Task: estimate the PBEsol result for CsScH₂P₂O₈ (space group No. 14) (uniaxial [100] strain of +1.5%).
Answer: calculated band gap 5.0 eV

Task: estimate the HSE06 result for LaAlF₆ (space group No. 225) (uniaxial strain ∥ [110]: +2%, transverse dimensions constant).
Answer: calculated band gap 9.2 eV

Q: What does PBE0 give for dimorphite (tetraarsenic trisulfide) (pressure: 1.5 GPa)?
A: The calculated band gap is 3.2 eV.

Q: What does HSE06 give for Hf₃Sn (space group No. 223) (in the unit cell of Nb₃Sn)?
A: The calculated band gap is 0.0 eV.

Q: What does HSE06+D3(BJ) give for C₁₃H₁₇Br₂N₅O₂Pt (space group No. 2) (in the unit cell of C₁₃H₁₇Cl₂N₅O₂Pt)?
A: The calculated band gap is 2.8 eV.

Task: estimate the HSE06 result for Mg₂AgO₆I (space group No. 146).
Answer: calculated band gap 2.2 eV

Q: What does HSE06 give for Ca2LaPO6 (space group P21/c)?
A: The calculated band gap is 5.4 eV.

Q: What does LDA give for FePt₃ (space group No. 139) (remark: not the ground state)?
A: The calculated band gap is 0.0 eV.